DFT results

We ran r²SCAN + spin-orbit coupling on CrCoRh₄Ga₂ [P4/mmm] and found that its magnetocrystalline anisotropy coefficient is -0.73 MJ/m³, its magnetic anisotropy energy (MAE) is -0.24 meV per magnetic atom and its net spin magnetization is 0.56 T. We ran DFT-r2SCAN on NaYRuH₆ [F-43m] and found that its splitting of the top two valence bands is 0.00 eV. We ran DFT-r2SCAN on Ca₂PbTeO₆ [R3] and found that its convex hull distance ΔE_hull is 71 meV per atom, its cohesive energy of the solid is 4.73 eV atom⁻¹, its density ρ is 5.71 g/cc and its ΔEf with SOC is -2.068 eV atom⁻¹. We ran DFT-r2SCAN on CaYAuGa [P4mm] and found that its 11 component of the elastic stiffness tensor in Voigt notation is 92.9 GPa, its 12 component of the elastic stiffness tensor in Voigt notation is 45.8 GPa, its 13 component of the elastic stiffness tensor in Voigt notation is 42.9 GPa, its 33 component of the elastic stiffness tensor in Voigt notation is 87.3 GPa, its 44 component of the elastic stiffness tensor in Voigt notation is 38.0 GPa and its 66 component of the elastic stiffness tensor in Voigt notation is 42.0 GPa.